DFT results

YPt6Zn (space group P4/mmm)
functional: r2SCAN
elastic constant (C11): 272 GPa
elastic constant (C12): 171 GPa
elastic constant (C13): 174 GPa
elastic constant (C33): 280 GPa
elastic constant (C44): 94.0 GPa
elastic constant (C66): 81.9 GPa

Hg2ReO5 (space group P-1)
functional: r²SCAN+rVV10
elastic constant (C24): 6.0 GPa
elastic constant (C25): 4.1 GPa
elastic constant (C26): -4.2 GPa
elastic constant (C34): 14.7 GPa
elastic constant (C35): 2.6 GPa
elastic constant (C36): -3.1 GPa

C2H8N8O6Sr (space group C2/c)
functional: r²SCAN+rVV10
elastic constant (C11): 34.9 GPa
elastic constant (C12): 28.9 GPa
elastic constant (C13): 28.8 GPa
elastic constant (C22): 56.4 GPa
elastic constant (C23): 32.5 GPa
elastic constant (C33): 90.4 GPa

ordered Ga0.25Al0.75N (space group Pmn21)
functional: r2SCAN
elastic constant (C44): 114 GPa
elastic constant (C55): 115 GPa
elastic constant (C66): 129 GPa

CaPtGaSn (space group Amm2)
functional: r2SCAN
elastic constant (C11): 111 GPa
elastic constant (C12): 86.8 GPa
elastic constant (C13): 33.9 GPa
elastic constant (C22): 153 GPa
elastic constant (C23): 52.3 GPa
elastic constant (C33): 108 GPa

Hf4N5 (space group I4/m)
functional: r2SCAN
elastic constant (C16): -19.4 GPa

Sc2CrMn3 (space group C2)
functional: r2SCAN
elastic constant (C11): 145 GPa
elastic constant (C12): 39.6 GPa
elastic constant (C13): 15.9 GPa
elastic constant (C22): 119 GPa
elastic constant (C23): 32.7 GPa
elastic constant (C33): 131 GPa

CaV2O6 (space group C2/m)
functional: r2SCAN
elastic constant (C44): 62.6 GPa
elastic constant (C55): 35.9 GPa
elastic constant (C66): 20.7 GPa
elastic constant (C15): -22.0 GPa
elastic constant (C25): -1.2 GPa
elastic constant (C35): -24.0 GPa

Cu8Fe2O5(PO4)4 (space group C2)
functional: r²SCAN+U
elastic constant (C44): 57.4 GPa
elastic constant (C55): 59.9 GPa
elastic constant (C66): 49.3 GPa
elastic constant (C15): -16.9 GPa
elastic constant (C25): -9.8 GPa
elastic constant (C35): -8.7 GPa

Rh4InSn6 (space group I-42m)
functional: r2SCAN
elastic constant (C11): 185 GPa
elastic constant (C12): 69.5 GPa
elastic constant (C13): 79.4 GPa
elastic constant (C33): 201 GPa
elastic constant (C44): 55.7 GPa
elastic constant (C66): 20.9 GPa

BaAs2P (space group C2/m)
functional: r²SCAN+rVV10
elastic constant (C44): 29.0 GPa
elastic constant (C55): 25.2 GPa
elastic constant (C66): 26.0 GPa
elastic constant (C15): -8.2 GPa
elastic constant (C25): -7.6 GPa
elastic constant (C35): 3.6 GPa

Y4N2Te2S (space group C2/m)
functional: r2SCAN
elastic constant (C44): 43.2 GPa
elastic constant (C55): 19.3 GPa
elastic constant (C66): 53.9 GPa
elastic constant (C15): -18.1 GPa
elastic constant (C25): -11.1 GPa
elastic constant (C35): 0.3 GPa

Ti5Cu2Ga5 (space group C2/m)
functional: r2SCAN
elastic constant (C11): 224 GPa
elastic constant (C12): 60.8 GPa
elastic constant (C13): 70.2 GPa
elastic constant (C22): 231 GPa
elastic constant (C23): 109 GPa
elastic constant (C33): 202 GPa

Hg2Mo2O7 (space group P-1)
functional: r2SCAN
elastic constant (C11): 123 GPa
elastic constant (C12): 24.3 GPa
elastic constant (C13): 63.2 GPa
elastic constant (C22): 79.5 GPa
elastic constant (C23): 8.3 GPa
elastic constant (C33): 87.9 GPa

Y3PdTe2 (space group C2/m)
functional: r²SCAN+rVV10
elastic constant (C11): 102 GPa
elastic constant (C12): 40.2 GPa
elastic constant (C13): 46.5 GPa
elastic constant (C22): 96.5 GPa
elastic constant (C23): 48.4 GPa
elastic constant (C33): 92.3 GPa

AgTeSe4 (space group P2/c)
functional: r²SCAN+rVV10
elastic constant (C44): 1.3 GPa
elastic constant (C55): 8.4 GPa
elastic constant (C66): 9.0 GPa
elastic constant (C15): -0.6 GPa
elastic constant (C25): 1.8 GPa
elastic constant (C35): 5.0 GPa

Ca4Ga3Si (space group Pmm2)
functional: r2SCAN
elastic constant (C11): 90.3 GPa
elastic constant (C12): 25.5 GPa
elastic constant (C13): 28.7 GPa
elastic constant (C22): 62.3 GPa
elastic constant (C23): 31.1 GPa
elastic constant (C33): 77.4 GPa

BaCaGa3 (space group Cmcm)
functional: r2SCAN
elastic constant (C44): 23.4 GPa
elastic constant (C55): 26.5 GPa
elastic constant (C66): 27.2 GPa

Zr2CoB6 (space group Pbam)
functional: r2SCAN
elastic constant (C11): 574 GPa
elastic constant (C12): 102 GPa
elastic constant (C13): 100 GPa
elastic constant (C22): 579 GPa
elastic constant (C23): 103 GPa
elastic constant (C33): 391 GPa

SrSe2O5 (space group P-1)
functional: r2SCAN
elastic constant (C44): 18.6 GPa
elastic constant (C55): 13.8 GPa
elastic constant (C66): 20.4 GPa
elastic constant (C14): 0.4 GPa
elastic constant (C15): -4.5 GPa
elastic constant (C16): -0.5 GPa

Sc3CoAg2 (space group Cmmm)
functional: r2SCAN
elastic constant (C11): 144 GPa
elastic constant (C12): 60.6 GPa
elastic constant (C13): 70.5 GPa
elastic constant (C22): 141 GPa
elastic constant (C23): 72.0 GPa
elastic constant (C33): 126 GPa

SrHg2Sn2 (space group C2/m)
functional: r2SCAN
elastic constant (C11): 59.6 GPa
elastic constant (C12): 30.8 GPa
elastic constant (C13): 22.0 GPa
elastic constant (C22): 84.4 GPa
elastic constant (C23): 34.6 GPa
elastic constant (C33): 79.0 GPa

ZnC4O4·2H2O (space group C2/c)
functional: r2SCAN
elastic constant (C44): 12.6 GPa
elastic constant (C55): 13.2 GPa
elastic constant (C66): 15.6 GPa
elastic constant (C15): 4.9 GPa
elastic constant (C25): 0.6 GPa
elastic constant (C35): 20.5 GPa

Mn2Fe5 (space group P-1)
functional: r2SCAN
elastic constant (C11): 214 GPa
elastic constant (C12): 67.3 GPa
elastic constant (C13): 77.5 GPa
elastic constant (C22): 183 GPa
elastic constant (C23): 112 GPa
elastic constant (C33): 194 GPa

LiGeTaO5 (space group P21/c)
functional: r2SCAN
elastic constant (C11): 225 GPa
elastic constant (C12): 49.6 GPa
elastic constant (C13): 109 GPa
elastic constant (C22): 171 GPa
elastic constant (C23): 78.6 GPa
elastic constant (C33): 198 GPa

VPt8 (space group I4/mmm)
functional: r2SCAN
elastic constant (C11): 384 GPa
elastic constant (C12): 197 GPa
elastic constant (C13): 234 GPa
elastic constant (C33): 363 GPa
elastic constant (C44): 115 GPa
elastic constant (C66): 72.9 GPa

CsHIF7 (space group P-1)
functional: r2SCAN
elastic constant (C44): 4.0 GPa
elastic constant (C55): 6.7 GPa
elastic constant (C66): 7.9 GPa
elastic constant (C14): -1.2 GPa
elastic constant (C15): 3.1 GPa
elastic constant (C16): -0.1 GPa

Ca3Y3AgS8 (space group R-3m)
functional: r2SCAN
elastic constant (C11): 119 GPa
elastic constant (C12): 39.0 GPa
elastic constant (C13): 43.9 GPa
elastic constant (C33): 104 GPa
elastic constant (C44): 48.1 GPa
elastic constant (C14): -12.9 GPa

BiGaAlSe4 (space group P4/nnc)
functional: r²SCAN+rVV10
elastic constant (C11): 52.5 GPa
elastic constant (C12): 3.1 GPa
elastic constant (C13): 11.5 GPa
elastic constant (C33): 87.2 GPa
elastic constant (C44): 19.1 GPa
elastic constant (C66): 14.5 GPa

HfTaN (space group C2/m)
functional: r2SCAN
elastic constant (C11): 460 GPa
elastic constant (C12): 97.8 GPa
elastic constant (C13): 171 GPa
elastic constant (C22): 439 GPa
elastic constant (C23): 187 GPa
elastic constant (C33): 383 GPa

C6H6N4O8 (space group P-1)
functional: r²SCAN+rVV10
elastic constant (C24): 0.6 GPa
elastic constant (C25): -1.4 GPa
elastic constant (C26): 1.6 GPa
elastic constant (C34): -0.3 GPa
elastic constant (C35): -0.6 GPa
elastic constant (C36): -3.1 GPa

La8PtZn2 (space group C2/m)
functional: r2SCAN
elastic constant (C46): -0.1 GPa